Simulation summary

Compound & Symmetry & Method & Remark & Mixing enthalpy with respect to P6222 ZnSe and P6222 CdSe [meV per atom] \\
\hline
Zn2CdSe3 & #24 & HISS & doubtful: it includes the strain energy of another functional's geometry & 14.54 \\